Computed values

DFT-r2SCAN gives InAlO3 (P63/mmc) (+1.5% biaxial strain in the (0001) plane, other dimensions held) a hole effective mass (harmonic mean over directions) of 1.443 m_0, a strain energy of 6.518 meV per atom and an average in-plane stress (tensile positive) of 6.609 GPa.
DFT-PBEsol gives CdMg5O6 (C2/m) (remark: doubtful) a hole effective mass (harmonic mean over directions) of 3.003 m_0.
DFT (LDA) gives BiCsF4 (R-3m) (at 3 GPa) a hole effective mass (harmonic mean over directions) of 1.595 m_0.
DFT-PBEsol predicts that Zn2Cd4SeS5 (P3m1) has a hole effective mass (harmonic mean over directions) of 0.338 m_0, a Voigt–Reuss–Hill shear modulus of 20.02 GPa, a Young's modulus (Voigt–Reuss–Hill average) of 54.29 GPa, a stiffness matrix element C11 of 91.81 GPa and a stiffness matrix element C12 of 46.19 GPa.